Calculated properties

| Compound | Case | Method | Remark | Interatomic potential at 0.45 Å [eV] | Interatomic potential at 0.5 Å [eV] | Interatomic potential at 0.6 Å [eV] | Interatomic potential at 0.7 Å [eV] | Interatomic potential at 0.9 Å [eV] | Interatomic potential at 1 Å [eV] |
|---|---|---|---|---|---|---|---|---|---|
| lanthanum–lead neutral-atom pair in isolation | most stable electronic state found, E = 0 for the dissociated atoms | scalar-relativistic MP2 | not checked against measurements | 6775.4 | 4925.6 | 2715.9 | 1574.1 | 605.6 | 386.6 |